Simulation summary

We ran ωB97M-V//ωB97X-D3(BJ) on gaseous Os(OH) (name: hydroxoosmium) and found that its ground state multiplicity M is 4.
When gaseous Rh(thd)⁻ (anion of: (2,2,6,6-tetramethyl-3,5-heptanedionato)rhodium) is calculated with ωB97M-V//ωB97X-D3(BJ) (remark: a ground state's spin is unsure; spin-contaminated), the ground state multiplicity M is 2.
We ran ωB97M-V//PBE0-D3(BJ) on gaseous ZnEt and found that its electronic ground-state spin multiplicity is 2.
We ran ωB97M-V//ωB97X-D3(BJ) on gaseous IrHF⁺ (cation of: fluorohydridoiridium) and found that its ground state multiplicity M is 3.
When gaseous Ta(NMe2)2⁺ (cation of: bis(dimethylamido)tantalum) is calculated with ωB97M-V//ωB97X-D3(BJ) (remark: a ground state's spin is unsure; spin-contaminated), the ground state multiplicity M is 1.
We ran ωB97M-V//ωB97X-D3(BJ) on gaseous Mo(OMe)⁺ (cation of: methoxomolybdenum) and found that its ground state multiplicity M is 5.
We ran ωB97M-V//ωB97X-D3(BJ) on gaseous OsCl3 (name: osmium trichloride) and found that its ground state multiplicity M is 4.
When gaseous MoO2(NH2)⁺ (cation of: amidodioxomolybdenum) is calculated with ωB97M-V//ωB97X-D3(BJ), the ground state multiplicity M is 1.
We ran ωB97M-V//ωB97X-D3(BJ) on gaseous Ir(CO)(NH3)⁻ (anion of: ammine(carbonyl)iridium) and found that its ground state multiplicity M is 1.
When gaseous Fe(CO)3(N2)⁺ (cation of: tricarbonyl(dinitrogen)iron) is calculated with ωB97M-V//ωB97X-D3(BJ) (remark: a ground state's spin is unsure), the ground state multiplicity M is 4.
We ran ωB97M-V//ωB97X-D3(BJ) on gaseous Mn(O2CH)2 (name: bis(formato)manganese) and found that its ground state multiplicity M is 6.
When gaseous RuH3⁺ (rearranged, cation of: ruthenium trihydride) is calculated with ωB97M-V//ωB97X-D3(BJ), the ground state multiplicity M is 3.